## Cd6Zn4SeSTe8 in P1, (001) biaxial strain, ε = -0.5%
DFT-HSE06 results
calculated E_gap: 1.64 eV